First-principles data

| Formula | Space group | Theory | Result |
|---|---|---|---|
| BiSbP$_2$Te$_6$ | Cm, #8 | r2SCAN+D3(BJ) | density 6.227 g/cm³; mean distance to the nearest neighbour 2.747 Å; lattice constant a 14.58 Å; lattice constant b 4.105 Å; lattice constant c 10.42 Å; β of the conventional cell 97.83 ° |
| Cu2Pd8Pt | C2/m | r²SCAN | density 12.28 g/cm³; mean distance to the nearest neighbour 2.668 Å; lattice constant a 13.88 Å; lattice constant b 3.886 Å; lattice constant c 6.112 Å; β of the conventional cell 105.6 ° |
| AgZnCdAlS$_4$ | I$\bar{4}$, #82 | GGA-PBEsol | density 4.307 g/cm³; mean distance to the nearest neighbour 2.334 Å; lattice constant a 5.626 Å; lattice constant c 10.74 Å; mean distance from Zn to its 4 nearest neighbours 2.325 Å; mean distance from Cd to its 4 nearest neighbours 2.524 Å |
| MnCoPt$_4$Ni$_8$ | P$\bar{1}$, #2 | GGA-PBEsol | density 13.41 g/cm³; mean distance to the nearest neighbour 2.487 Å; lattice constant a 4.442 Å; lattice constant b 5.251 Å; lattice constant c 8.041 Å; mean distance from Co to its 12 nearest neighbours 2.622 Å |
| Sn$_6$Si$_3$Ge | Cm, #8 | r²SCAN | density 5.031 g/cm³; mean distance to the nearest neighbour 2.572 Å; lattice constant a 22.63 Å; lattice constant b 4.322 Å; lattice constant c 6.088 Å; β of the conventional cell 105.5 ° |
| Pu$_4$O$_4$I$_3$Cl | I4mm, #107 | GGA-PBEsol | density 8.597 g/cm³; mean distance to the nearest neighbour 2.605 Å; lattice constant a 5.526 Å; lattice constant c 18.43 Å; mean distance from Cl to its 18 nearest neighbours 3.778 Å; mean distance from I to its 18 nearest neighbours 3.884 Å |
| Cs$_3$NaAu$_2$As$_2$ | Pm, #6 | HSE | density 5.616 g/cm³; mean distance to the nearest neighbour 2.982 Å; lattice constant a 6.477 Å; lattice constant b 6.532 Å; lattice constant c 6.986 Å; β of the conventional cell 105.0 ° |
| W$_8$Ru$_6$CoNi | Cmmm, #65 | r²SCAN | density 15.86 g/cm³; mean distance to the nearest neighbour 2.705 Å; lattice constant a 5.501 Å; lattice constant b 15.21 Å; lattice constant c 5.492 Å; mean distance from Co to its 12 nearest neighbours 2.711 Å |
| CuAg$_3$Cd$_2$Ge$_2$Se$_4$Te$_4$ | P1, #1 | HSE | density 5.768 g/cm³; mean distance to the nearest neighbour 2.534 Å; lattice constant a 7.445 Å; lattice constant b 7.516 Å; lattice constant c 8.644 Å; mean distance from Ag to its 4 nearest neighbours 2.708 Å |
| Zr5TiPd10 | I4mm | r²SCAN | density 9.461 g/cm³; mean distance to the nearest neighbour 2.756 Å; lattice constant a 4.856 Å; lattice constant c 23.34 Å; mean distance from Ti to its 14 nearest neighbours 3.013 Å; mean distance from Zr to its 14 nearest neighbours 3.024 Å |
| Ca$_6$VS$_8$ | Fm$\bar{3}$m, #225 | GGA-PBEsol | density 2.667 g/cm³; mean distance to the nearest neighbour 2.616 Å; lattice constant a 11.09 Å; mean distance from S to its nearest neighbour 2.520 Å |
| Fe$_6$Co$_3$Ni$_3$Pt$_2$ | Amm2, #38 | GGA-PBEsol | density 11.01 g/cm³; mean distance to the nearest neighbour 2.430 Å; lattice constant a 3.978 Å; lattice constant b 3.978 Å; lattice constant c 20.56 Å; mean distance from Co to its 8 nearest neighbours 2.453 Å |
| Cu$_4$Cd$_2$TiSnSe$_4$Te$_4$ | Amm2, #38 | r²SCAN | density 5.729 g/cm³; mean distance to the nearest neighbour 2.515 Å; lattice constant a 8.494 Å; lattice constant b 8.518 Å; lattice constant c 11.79 Å; mean distance from Sn to its 4 nearest neighbours 2.681 Å |
| MoW$_2$Pt$_{12}$ | I4/m, #87 | r²SCAN | density 20.34 g/cm³; mean distance to the nearest neighbour 2.743 Å; lattice constant a 6.248 Å; lattice constant c 11.73 Å; mean distance from Mo to its 12 nearest neighbours 2.774 Å; mean distance from W to its 12 nearest neighbours 2.770 Å |
| Al$_3$GaS$_4$Se$_2$ | Cm, #8 | r²SCAN | density 2.953 g/cm³; mean distance to the nearest neighbour 2.289 Å; lattice constant a 12.48 Å; lattice constant b 6.856 Å; lattice constant c 6.873 Å; β of the conventional cell 123.3 ° |
| Zr$_6$IrBiSb | P$\bar{6}$, #174 | r²SCAN | density 8.873 g/cm³; mean distance to the nearest neighbour 2.866 Å; lattice constant a 7.929 Å; lattice constant c 3.679 Å; mean distance from Sb to its 9 nearest neighbours 3.008 Å; mean distance from Bi to its 9 nearest neighbours 3.070 Å |